Formula	Symmetry	Case	Method	Result
SCl3F3	#82	-	a learned potential, harmonic, on a structure that the potential relaxed and DFT didn't	lowest Γ-point optical phonon frequency from a machine-learned potential (negative if imaginary) 15 cm^-1; ML-potential frequency of the top Gamma-point phonon excluding the LO shift 834 cm^-1; minimum phonon frequency over cell-doubling q-points with a machine-learned interatomic potential (negative values denote imaginary frequencies) -12 cm^-1; highest phonon wavenumber calculated with a machine-learning force field 853 cm^-1
Hf2N2S	#164	-	DFT-r2SCAN	calculated smallest direct gap 2.32 eV
NaBi(SeO4)2	#12	-	DFT-HSE06	ΔE_f -0.98 eV per atom
beta-K2Te2	#194	-	r2SCAN+rVV10	magnetic moment per atom 0.00 μ_B/atom
Li3Cr2O5	#12	-	r2SCAN+U	ΔE_f -2.29 eV per atom
Sr2CrRuO6	Fm-3m	-	DFT-r2SCAN	mean atomic volume 11.7 Å³ per atom
FrCaI3	#62	-	r2SCAN+rVV10	mass density 4.85 g cm⁻³
KZnAs	#194	-	DFT-r2SCAN	shear modulus 26 GPa; tensile modulus 64 GPa
La2CeO5	#55	-	DFT-r2SCAN	mass density 7.06 g cm⁻³; ΔE vs. competing phases 28 meV per atom; cohesive energy 6.92 eV per atom
LaPt3Ga2	#191	-	DFT-r2SCAN	magnetic moment per atom 0.00 μ_B/atom
YAc2O3I3	P21/m	no spin	r2SCAN+rVV10	bulk modulus B 32 GPa
PbYVWO8	#82	-	DFT-HSE06	calculated smallest direct gap 3.86 eV
Ba2SrInO	#123	-	DFT-PBEsol	mean atomic volume 30.3 Å³ per atom
Mn2FeF6	#58	-	r2SCAN+U	mean atomic volume 12.9 Å³ per atom
Li2CoSiO4	#4	-	r2SCAN+U	magnetic moment per atom 0.00 μ_B/atom
DyRhPd6	#225	-	DFT-r2SCAN	mean atomic volume 15.7 Å³ per atom